First-principles data

crystal & space group & functional & ρ [g/cm3] & decomposition energy ΔE$_d$ (compound minus competing phases) [meV per atom] & cohesive energy per atom [eV atom⁻¹] & electronic density of states at the Fermi level N(E$_F$) [per eV per atom] \\
\hline
tantalum niobium phosphide (TaNbP$_2$) & Imm2, No. 44 & r2SCAN & 8.80 & -2 & 6.36 & 0.04 \\